{"formula": "vitreous Ta3N5", "case": "reaction Ta-N + CH3OH → Ta-OCH3 + H-N of one molecule with one Ta-N bond, site: 2.09 Å Ta–N bond (typical), attacked Ta CN 5 (N), leaving N with 4 Ta neighbours at 97°, 99° and 148° to the bond, end point of the reaction", "xc": "r2SCAN+rVV10", "remark": "a learned potential made the glass; other bonds change too; the molecule splits at another bond first; the attacked bond doesn't fully break", "Bader charge of the attacked Ta [e]": 2.58, "Bader charge of the leaving N [e]": -1.63, "Bader charge of the molecule's O [e]": -1.20, "Bader charge of the transferred H [e]": 0.51}